Ta_Al at the Σ11 (113)[1-10] STGB in L1₂ Al<sub>3</sub>Sc, 1.81 solute atoms/nm²; r²SCAN; closest Ta-Al approach: 2.87 Å; closest Ta-Sc approach: 2.89 Å; Bader charge of the Ta solute: -0.64 e; increase in normal expansion over the pure, solute-free grain boundary: 0.06 Å